Computed values

Compound  Symmetry  Theory  Result
Rb5BrI4  I4/mmm  PBEsol  C13 3.06 GPa; C33 28.25 GPa; C44 2.96 GPa; ν_VRH 0.291; longitudinal sound speed in the polycrystalline material 2.285 km s⁻¹; transverse sound velocity vt of the polycrystalline aggregate 1.240 km s⁻¹
In2GaAl2As5  I-4m2  r²SCAN  C13 50.58 GPa; C33 101.9 GPa; C44 48.76 GPa; ν_VRH 0.264; estimated Vickers hardness (empirical correlation) 5.735 GPa; longitudinal sound speed in the polycrystalline material 4.944 km s⁻¹